## triclinic MoO3 [P-1, #2]
r2SCANh results
ΔEf: -2.0 eV per atom
experimental value: MoO3 (Pnma): formation enthalpy -180 kcal/mol, or -1.95 eV/atom

## tetragonal PaCoC2 [P4/nmm, #129]
r2SCAN meta-GGA results
ΔEf: -0.3 eV per atom